Calculated properties

When HF-assisted hydrolysis of the Si-Br bond of SiH(SiH3)2-Br (cluster model of halogen-etched Si) in water (microsolvated by 3 extra waters, 1 mol/L etchant, associative route) is calculated with LC-ωPBE-D3(BJ)/SMD//B3LYP-D4 (remark: this method missed its lab check; rough, as its top isn't a saddle), the Gibbs energy barrier at 25 °C (largest rise from the reactants or any minimum reached first) is 32.9 kJ/mol and the log10 of the Eyring rate per bond in s⁻¹ (25 °C, 1 mol/L of etchant) is 7.0. When a C atom (in C10H29N4Ta; bonded to N and 3 C) of reacted Ta(NtBu)(NMe2)3 (turned into C10H29N4Ta (with H2 from the slab, on O)) on OH-terminated α-cristobalite SiO2(101) bearing 4.9 single Si–OH groups per square nanometer (θ = 0.61 nm⁻²) is calculated with r2SCAN ΔSCF on r2SCAN+rVV10 geometries (remark: its lab check passed, but had no case like this; other products may be lower), the core-level C 1s binding energy (from the vacuum level of the adsorbate-free surface, calibrated to one measured line) is 291.65 eV. We ran PBEsol ΔSCF on r2SCAN+rVV10 geometries on a surface Ti atom (bonded to 8 Si, and to Cl of the adsorbate; level with the adsorbate-free surface's top heavy atom; one of 2 alike) beside intact adsorbed SiHCl3 on clean (001)-oriented C54 TiSi2 surface (θ = 0.64 nm⁻²) (remark: its lab check passed, but had no case like this; the thin slab distorts; the surface is metastable, as it has a lower form; its calibration, in a metal, may not carry over; at best metastable, as a reacted form is lower) and found that its core-level Ti 2p3/2 binding energy (from the Fermi level, calibrated to one measured line) is 453.83 eV. We ran r2SCAN ΔSCF on r2SCAN+rVV10 geometries on a C atom (in C6H16NSi; bonded to H, N and 2 C; one of 2 alike) of reacted SiH3(NiPr2) (split into C6H16NSi (on Mo) and H (on Mo)) on clean Mo(110) (θ = 0.89 nm⁻²) (remark: not checked against measurements; other products may be lower) and found that its initial-state part of the C 1s shift (relative to C bonded to H, N and 2 C in gaseous SiH3(NiPr2), after adding the adsorbate-free surface's work function) is 0.84 eV.